Calculations on antipolar o-HfO2 (Pbca) with 6.25% Lu cation substitution compensated by 1.56% vacancies on the O sublattice (film constrained in plane to the (111) net of the polar phase, biaxially strained by +2%, own lowest-energy orientation, alloy modeled by one Hf30Lu2O63 SQS) with r2SCAN+rVV10 yield a mean net Bader charge of Lu of 2.21 e, a mean net Bader charge of Hf of 2.73 e and a mean net Bader charge of O of -1.37 e. With r2SCAN+rVV10, we obtain for polar orthorhombic (Pca21) Hf0.5Zr0.5O2 with Lu on 6.25% of the cation sites and compensating vacancies on 1.56% of the O sites (clamped to the polar phase's (111) plane at +2% biaxial strain, in its own lowest orientation, one quasi-random Hf15Zr15Lu2O63 cell) a mean net Bader charge of Lu of 2.21 e, a mean net Bader charge of Hf of 2.73 e, a mean net Bader charge of Zr of 2.69 e and a mean net Bader charge of O of -1.36 e.